{"formula": "isolated Ru adatom on Ag(111) under 1.5% biaxial compressive strain", "xc": "r2SCAN+rVV10", "distance to the nearest Ag atom (at its lowest site) [Å]": 2.68, "height above the clean surface's outermost atom (at its lowest site) [Å]": 2.02, "Bader charge (at its lowest site) [e]": 0.17, "magnitude of its Hirshfeld spin moment (at its lowest site) [μB]": 2.85, "energy in the hcp hollow less that in the fcc hollow [eV]": 0.012}